Crystal  Space group  Method  Remark  Magnetic moment [μB per atom]
Tl<sub>3</sub>TaO<sub>4</sub>  P6<sub>3</sub>  HSE06  -  0.00
BaHgBiF  P4/nmm  r2SCAN  -  0.00
Na<sub>2</sub>MnO<sub>2</sub>  Immm  r2SCAN  -  0.00
Fe2OF3  C2/m  r²SCAN+U  -  0.00
Ca<sub>3</sub>Ge  Pnma  PBE  -  0.00
Cs<sub>2</sub>NiCoO<sub>4</sub>  C2  r²SCAN+U  -  0.38
YPd<sub>2</sub>Ge<sub>2</sub>  I4/mmm  r2SCAN  -  0.00
Li<sub>2</sub>PtH<sub>4</sub>  P4/mmm  r2SCAN  -  0.00
KYSiS<sub>4</sub>  P2<sub>1</sub>  HSEsol  -  0.00
KAgAu2S2  P-3m1  r2SCAN  -  0.00
Tl<sub>3</sub>AlF<sub>6</sub>  Fm-3m  r2SCAN  -  0.00
CsFeSe<sub>2</sub>  C2/c  r²SCAN+rVV10  -  0.75
RbAgScF<sub>6</sub>  Imma  r²SCAN+rVV10  -  0.00
MgCd2ZnS4  I-4  r2SCAN  -  0.00
ScGaB2O6  C2/c  r2SCAN  -  0.00
Gd<sub>3</sub>Au<sub>4</sub>Bi<sub>4</sub>  P-43m  r2SCAN  -  0.00
BaRh<sub>2</sub>Ge<sub>2</sub>  I4/mmm  r2SCAN  -  0.00
NaLaTiReO<sub>6</sub>  P2<sub>1</sub>  r2SCAN  -  0.00
Sr<sub>4</sub>SiI<sub>2</sub>Br<sub>2</sub>  C2/m  r²SCAN+rVV10  -  0.00
GdCrTeO<sub>6</sub>  P-31c  r²SCAN+U  -  0.00
NbVO<sub>4</sub>  P-42<sub>1</sub>m  r²SCAN+rVV10  -  0.00
MnFeRhP  I-4  r2SCAN  -  1.60
LiNbN<sub>2</sub>  Pc  r²SCAN+rVV10  -  0.00
Li2IrSb  P4/nmm  r2SCAN  -  0.00
Li2MnTeO6  R3  PBE  -  0.30
YPaPt<sub>2</sub>  Pmmn  PBEsol  -  0.00
EuHF3  P21/m  r2SCAN  the magnetic order is undecided  1.40
VCoB<sub>5</sub>  P-3m1  r2SCAN  -  0.00
RbAgBr3  I4/mmm  r²SCAN+rVV10  -  0.00
Cs<sub>2</sub>Sn<sub>2</sub>O<sub>3</sub>  R-3m  r²SCAN+rVV10  -  0.00
FeRuO<sub>4</sub>  I4<sub>1</sub>md  r²SCAN+U  -  0.00
LuMoN<sub>3</sub>  R3c  r²SCAN+rVV10  -  0.00